DFT results

According to mBEEF, Co6NiTi2Si2 (space group P3m1) (remark: doubtful: it includes the strain energy of another functional's geometry) has a formation energy of -0.26 eV/atom. At the rMS-RPBEl level, FeGaSn (space group Pmmm) (remark: not the ground state; doubtful: it includes the strain energy of another functional's geometry) shows a formation energy of 0.10 eV/atom. According to optB86b-vdW, Rh5CuAl6 (space group Cmmm) (remark: doubtful: it includes the strain energy of another functional's geometry) has a formation energy of -0.91 eV/atom. According to DFT (PBEsol), YAu2Zn5 (space group Immm) has a formation energy of -0.36 eV/atom.